Computed values

Q: What does r²SCAN give for Ca₃MgIn₄ (110) (space group P4/mmm, tetragonal) (13.1 Å film)?
A: The average nearest-neighbor distance is 3.186 Å and the shortest interatomic distance is 3.009 Å.

Q: What does HISS give for a sheet of PdF4 (space group Cmce) (1 layer) (remark: doubtful)?
A: The calculated direct band gap is 1.727 eV.